First-principles data

Formula & Space group & Method & Remark & Mixing energy relative to PbHfO3 and PbZrO3 in the P4mm structure [meV atom⁻¹] \\
\hline
ordered PbHf0.5Zr0.5O3 & P4mm & SCAN & doubtful: it includes the strain energy of another functional's geometry & 0.699 \\